tetragonal AlZnCuAgSe4 (I-4) was studied in r2SCAN+rVV10, where its volume per atom equals 22.7 Å^3/atom.